First-principles data

1. cubic Xe in Fm-3m, cubic, relaxed from R-3m: r²SCAN+D4+SOC mean atomic volume 62.2 Å3/atom
2. cubic ScPt2Cd in Fm-3m, cubic: TM mean atomic volume 17.1 Å3/atom
3. tetragonal ordered InP0.25As0.25Sb0.5 in P-4m2, tetragonal: GGA-PBEsol mean atomic volume 30.6 Å3/atom
4. monoclinic La4N2O3 in C2/m, monoclinic, under biaxial strain of +1.6% in the (001) plane: SevenNet-l3i5 (machine-learned potential) mean atomic volume 19.5 Å3/atom
5. trigonal ordered Cd0.5Zn0.5Se in P3m1, trigonal, under biaxial strain of -3.6% in the (0001) plane: Stillinger-Weber (force field) mean atomic volume 23.9 Å3/atom
6. orthorhombic Fe2Co3PdNi2 in Cmmm, orthorhombic: DFT-LDA mean atomic volume 10.8 Å3/atom
7. cubic LiNbRhTl in F-43m, cubic: BLYP mean atomic volume 17.2 Å3/atom
8. monoclinic ordered Y2Hf1.5Zr1.5O9 in Cm, monoclinic: BEEF-vdW mean atomic volume 14.4 Å3/atom
9. Ru7Pt in Fmm2, +1% uniaxial strain along [010]: GFN1-xTB (tight binding) mean atomic volume 14.6 Å3/atom
10. Co2PtAl3 in P4/mmm: DFT-LDA mean atomic volume 12.0 Å3/atom
11. trigonal Sc3TiSn2N2 in P3m1, trigonal, under biaxial strain of -1.6% in the (0001) plane: r2SCAN meta-GGA mean atomic volume 15.8 Å3/atom
12. tetragonal Y2RuZnC in P4/mmm, tetragonal, under biaxial strain of +2% in the (100) plane: optPBE-vdW mean atomic volume 19.9 Å3/atom